Computed values

[r²SCAN] tetragonal La₂ZrPt₄Ga₃ in P4̄m2: states at the Fermi level = 0.70 per eV per atom
[r2SCAN+rVV10] rhombohedral TlPaS₃ in R3̄: hydrostatic bulk modulus = 23.0 GPa
[r2SCAN+rVV10] monoclinic Ba₂ZnBiSb in P2₁/m: mean Bader basin volume (Ba) = 30.9 Å³, mean Bader basin volume (Zn) = 18.9 Å³, mean Bader basin volume (Bi) = 48.4 Å³, mean Bader basin volume (Sb) = 54.1 Å³
[r²SCAN] AgIn6Sn2 in C2/m: nearest neighbours (Ag–In) = 2.81 Å, nearest neighbours (Ag–Sn) = 2.99 Å, nearest neighbours (In–Sn) = 3.11 Å
[r²SCAN] orthorhombic YScNi₂ in Amm2: absorption of a small sphere in water (400 to 700 nm) = 17 μm²/μm³, absorption of a small sphere in water (700 to 1350 nm) = 5.1 μm²/μm³
[r²SCAN] orthorhombic Bi₂₄V₂O₄₁ in P222: bulk over shear modulus = 1.99, longitudinal sound speed = 3.27 km/s, transverse sound speed = 1.79 km/s, mean sound speed = 2.00 km/s, Debye temperature = 235 K, minimum lattice thermal conductivity = 0.59 W/(m K)
[r²SCAN] SrNpHfO6 in P-31c, 237Np Mössbauer spectrum: isomer shift against NpAl2 (Np) = -60 mm/s
[r²SCAN] monoclinic V₄CrAl in P2/m: states at the Fermi level per eV per atom of its element (V 3d) = 0.86, states at the Fermi level per eV per atom of its element (Cr 3d) = 0.49, states at the Fermi level per eV per atom of its element (Al 3p) = 0.20
[r²SCAN] Mg14CoNi in Amm2: magnetic moment = 0.10 μB per atom
[r2SCAN+rVV10] C10H8N2OS2 in P-1: theoretical least direct gap = 2.66 eV
[r²SCAN] tetragonal HfTiN₂ in I4₁/amd: absorption of a small sphere in water (400 to 700 nm) = 51 μm²/μm³, absorption of a small sphere in water (700 to 1350 nm) = 1.3 μm²/μm³
[r²SCAN] monoclinic AgSnO(PO₄) in C2/c: electron effective mass = 0.41 electron masses
[r²SCAN] Sr2PtTeO6 in C2/m: elastic constant (C44) = 89.2 GPa, elastic constant (C55) = 33.3 GPa, elastic constant (C66) = 23.3 GPa, elastic constant (C15) = 1.5 GPa, elastic constant (C25) = 8.8 GPa, elastic constant (C35) = 37.2 GPa
[r²SCAN] La2Rh4BiSb3 in P-4m2: magnetic moment = 0.09 μB per atom
[r2SCAN shifted to the HSE06 gap] tetragonal TbDy(PO₄)₂ in I4̄m2: refractive index at 589 nm (across c) = 1.72, refractive index at 589 nm (along c) = 1.80
[r²SCAN] monoclinic K₂ZnNp₃O₁₂ in C2/m: magnetisation = 0.037 T
[r²SCAN] tetragonal Y₂Ag₃ZnAl₄ in P4̄m2: interband ε2 (0.5 eV) = 47, interband ε2 (0.75 eV) = 32, interband ε2 (1 eV) = 25, interband ε2 (1.25 eV) = 21, interband ε2 (1.5 eV) = 14, interband ε2 (2 eV) = 9.4
[r2SCAN+rVV10] monoclinic LaSb₃S₆ in P2₁/m: elastic constant (C44) = 18.8 GPa, elastic constant (C55) = 12.6 GPa, elastic constant (C66) = 28.4 GPa, elastic constant (C15) = 8.5 GPa, elastic constant (C25) = 5.3 GPa, elastic constant (C35) = -0.2 GPa
[r2SCAN+rVV10] monoclinic Tl₂NpCl₄F₂ in C2/m: electron effective mass = 13.00 electron masses
[r²SCAN] Mn3Ir in P63/mmc: log moment slope with log volume = 0.65, hydrostatic bulk modulus = 134 GPa
[r2SCAN+rVV10] monoclinic Sr₂Sn(OH)₈ in P2₁/c: distance to the next valence band = 0.00 eV
[HSE] tetragonal copper aluminate (CuAl₂O₄) in I4₁/amd: sizes of the largest moments within atomic spheres (Cu) = 0.79 μB
[r²SCAN] hexagonal Zr₆Si₂P in P6̄2m: mean Bader basin volume (Zr) = 17.0 Å³, mean Bader basin volume (Si) = 25.2 Å³, mean Bader basin volume (P) = 22.1 Å³
[r2SCAN shifted to the HSE06 gap+SOC] tetragonal Pd₂PoO₄ in I4₁/a: refractive index at 589 nm (across c) = 3.65, refractive index at 589 nm (along c) = 3.55
[r²SCAN] monoclinic Pt₂SnGe₂ in C2/m: electrons per atom (filled shells, Ge 4s) = 1.4, band centre from the Fermi level (filled shells, Ge 4s) = -9.08 eV, electrons per atom (filled shells, Ge 4p) = 2.6, band centre from the Fermi level (filled shells, Ge 4p) = -4.40 eV
[r²SCAN] tetragonal Y₂Pd₄CuSb₃ in P4̄m2: theoretical band gap with spin-orbit coupling = 0.00 eV
[r²SCAN] Sc2RuPt in Fm-3m: formation energy = -1.02 eV per atom
[r²SCAN] rhombohedral Co₃RuSb₁₂ in R3̄: elastic constant (C15) = -1.0 GPa
[r²SCAN] tetragonal MgRuNbO₆ in P4₂nm: electron density of states mass = 3.5 m_e, effective density of conduction states at 300 K = 1.7e+20 per cm³, distance to the next conduction band of its spin = 0.00 eV, hole mass = 3.4 m_e, hole density of states mass = 7.6 m_e, effective density of valence states at 300 K = 5.2e+20 per cm³
[r²SCAN] ZrTaGa2 in Pnma: theoretical band gap with spin-orbit coupling = 0.00 eV
[r2SCAN+rVV10] Ba6IrS2I3 in C2/m: field gradient Vzz (S) = 0.85 ×10²¹ V/m², field gradient's asymmetry (S) = 0.42, quadrupole coupling size (S) = 1.43 MHz, highest NQR line (S) = 0.735 MHz
[r²SCAN] Ba3Er2O5Cl2 in I4/mmm: bulk over shear modulus = 1.99, longitudinal sound speed = 4.44 km/s, transverse sound speed = 2.44 km/s, mean sound speed = 2.72 km/s, Debye temperature = 298 K, minimum lattice thermal conductivity = 0.71 W/(m K)